Formula & Case & Theory & Remark & Result \\
\hline
adsorbate-free Mo (110) facet & N atom (in C2H6N; bonded to 2 C, and to 2 Mo of the surface) of the adsorbed product of the step Ti(NMe2)4 → Ti(NMe2)3* + NMe2*, surface coverage 0.89 nm⁻² & r2SCAN+rVV10 & the product may have lower forms & shortest N–C bond length 1.46 angstrom; N-C bond length (max) 1.47 angstrom; shortest N–Mo_surf bond distance 2.20 angstrom; length of the longest bond from nitrogen to surface molybdenum 2.24 angstrom; Δz above the uppermost heavy atom of the adsorbate-free surface 1.9 angstrom \\
adsorbate-free W (110) facet & N atom (in C8H23N4Ti; bonded to 2 C and Ti, and to W of the surface; one of 3 alike) of reacted Ti(NMe2)4 (split into C8H23N4Ti (on W) and H (on W)), surface coverage 0.88 nm⁻² & r2SCAN+rVV10 & other products may be lower & shortest N–C bond length 1.44 angstrom; N-C bond length (max) 1.46 angstrom; length of the N–Ti bond 2.01 angstrom; length of the N-W bond to the substrate 2.21 angstrom; Δz above the uppermost heavy atom of the adsorbate-free surface 2.4 angstrom \\
hydroxylated α-cristobalite SiO₂(101) (single silanols, 4.9 OH/nm²) & N atom (in C6H18N3Sn; bonded to 2 C and Sn; accepting an H bond from O; one of 2 alike) of the adsorbed product of the step O-H* + Sn(NMe2)4 → O-Sn(NMe2)3* + HNMe2, surface coverage 0.61 nm⁻² & r2SCAN+rVV10 & the product may have lower forms & shortest N–C bond length 1.46 angstrom; N-C bond length (max) 1.47 angstrom; length of the N–Sn bond 2.05 angstrom; H···A hydrogen-bond length (accepted from O) 1.65 angstrom; Δz above the uppermost heavy atom of the adsorbate-free surface 1.9 angstrom \\
(2×2)-O/Ru(0001) (0.25 ML, hcp hollow) & N atom (in C6H18N3Ti; bonded to 2 C and Ti; one of 2 alike) of the adsorbed product of the step Ti(NMe2)4 → Ti(NMe2)3* + NMe2*, surface coverage 0.99 nm⁻² & r2SCAN+rVV10 & the product may have lower forms & shortest N–C bond length 1.44 angstrom; N-C bond length (max) 1.45 angstrom; length of the N–Ti bond 1.93 angstrom; Δz above the uppermost heavy atom of the adsorbate-free surface 3.0 angstrom \\
Si-terminated bare CoSi₂(111) surface (outermost trilayer Si-Co-Si) & N atom (bonded to 2 C and Si, and to Si of the surface; one of 2 alike) of intact adsorbed SiH2(NEt2)2, surface coverage 0.91 nm⁻² & r2SCAN+rVV10 & partly dissociated, with a bond stretched by over 18%; at best metastable, as a reacted form is lower & shortest N–C bond length 1.48 angstrom; N-C bond length (max) 1.49 angstrom; length of the N–Si bond 2.07 angstrom; length of the N-Si bond to the substrate 1.87 angstrom; Δz above the uppermost heavy atom of the adsorbate-free surface 2.0 angstrom \\
monoclinic HfO₂(1̄11) hydroxylated to 2.3 bridged and 2.3 terminal OH groups/nm² & N atom (in C9H17HfN2O3; bonded to 2 C and Hf, and to Hf of the surface; one of 2 alike) of the adsorbed product of the step O-Hf(C5H5)(NMe2)2* + O3 → O-Hf(NMe2)2(C5H5O3)* (earlier: HfCp(NMe2)3 binds at O-H and loses NMe2 as HNMe2), surface coverage 0.76 nm⁻² & r2SCAN+rVV10 & the product may have lower forms & shortest N–C bond length 1.47 angstrom; N-C bond length (max) 1.48 angstrom; length of the N–Hf bond 2.20 angstrom; length of the N-Hf bond to the substrate 2.36 angstrom; Δz above the uppermost heavy atom of the adsorbate-free surface 0.6 angstrom \\
amorphous Al₂O₃ bearing 7.2 OH groups per square nanometer & N atom (bonded to 3 C; one of 2 alike) of intact adsorbed 1,3-dimethylimidazol-2-ylidene, surface coverage 0.90 nm⁻² & r2SCAN+rVV10 & one small patch, and a learned potential made the glass; the surface is metastable, as it has a lower form & shortest N–C bond length 1.36 angstrom; N-C bond length (max) 1.46 angstrom; Δz above the uppermost heavy atom of the adsorbate-free surface 1.3 angstrom \\
clean (100)-oriented TiN surface & N atom (bonded to 2 C and Si) of intact adsorbed SiH3(NiPr2), surface coverage 0.86 nm⁻² & r2SCAN+rVV10 & - & shortest N–C bond length 1.49 angstrom; N-C bond length (max) 1.50 angstrom; length of the N–Si bond 1.77 angstrom; Δz above the uppermost heavy atom of the adsorbate-free surface 2.7 angstrom \\
adsorbate-free Ir (111) facet & N atom (bonded to 2 C and Zr, and to Ir of the surface; one of 3 alike) of intact adsorbed ZrCp(NMe2)3, surface coverage 0.98 nm⁻² & r2SCAN+rVV10 & at best metastable, as a reacted form is lower & shortest N–C bond length 1.46 angstrom; N-C bond length (max) 1.47 angstrom; length of the N–Zr bond 2.19 angstrom; length of the N-Ir bond to the substrate 2.18 angstrom; Δz above the uppermost heavy atom of the adsorbate-free surface 2.4 angstrom \\
OH- and NH-covered beta-phase Si₃N₄(0001) (6.0 and 6.0 per nm², respectively) & N atom (in C6H18HfN3; bonded to 2 C and Hf; one of 3 alike) of the adsorbed product of the step O-H* + Hf(NMe2)4 → O-Hf(NMe2)3* + HNMe2, surface coverage 0.67 nm⁻² & r2SCAN+rVV10 & the surface is metastable, as it has a lower form; the product may have lower forms & shortest N–C bond length 1.44 angstrom; N-C bond length (max) 1.46 angstrom; length of the N–Hf bond 2.01 angstrom; Δz above the uppermost heavy atom of the adsorbate-free surface 2.8 angstrom \\
clean amorphous InGaZnO₄ surface & N atom (in C2H8NSi; bonded to 2 C and Si, and to Zn of the surface) of reacted SiH3(NMe2) (split into C2H8NSi (on O and Zn) and H (on Ga)), surface coverage 0.86 nm⁻² & r2SCAN+rVV10 & one small patch, and a learned potential made the glass; other products may be lower & shortest N–C bond length 1.48 angstrom; N-C bond length (max) 1.50 angstrom; length of the N–Si bond 1.82 angstrom; length of the N-Zn bond to the substrate 2.09 angstrom; Δz above the uppermost heavy atom of the adsorbate-free surface 0.4 angstrom \\
bare m-ZrO₂(1̄11) surface & N atom (in C2H6N; bonded to 2 C, and to Zr of the surface) of reacted Zr(NMe2)4 (split into C6H18N3Zr (on O and Zr) and C2H6N (on Zr)), surface coverage 0.75 nm⁻² & r2SCAN+rVV10 & other products may be lower & shortest N–C bond length 1.43 angstrom; N-C bond length (max) 1.44 angstrom; length of the N-Zr bond to the substrate 2.11 angstrom; Δz above the uppermost heavy atom of the adsorbate-free surface 1.0 angstrom \\
clean (001) face of TiSi₂ in the C54 structure & N atom (in C8H24N4Ta; bonded to 2 C and Ta, and to Ti of the surface; one of 2 alike) of reacted Ta(NMe2)5 (split into C8H24N4Ta (on Si and Ti) and C2H6N (on Ti)), surface coverage 0.64 nm⁻² & r2SCAN+rVV10 & the thin slab distorts; the surface is metastable, as it has a lower form; other products may be lower & shortest N–C bond length 1.47 angstrom; N-C bond length (max) 1.48 angstrom; length of the N–Ta bond 2.31 angstrom; length of the N-Ti bond to the substrate 2.14 angstrom; Δz above the uppermost heavy atom of the adsorbate-free surface 2.3 angstrom \\
TaN(100) (cubic, clean, distorted) & N atom (in C2H6N; bonded to 2 C, and to Ta of the surface) of reacted SiMe3(NMe2) (split into C3H9Si (on N) and C2H6N (on Ta)), surface coverage 0.65 nm⁻² & r2SCAN+rVV10 & the thin slab distorts; the surface is metastable, as it has a lower form; other products may be lower & shortest N–C bond length 1.44 angstrom; N-C bond length (max) 1.45 angstrom; length of the N-Ta bond to the substrate 2.12 angstrom; Δz above the uppermost heavy atom of the adsorbate-free surface 1.6 angstrom \\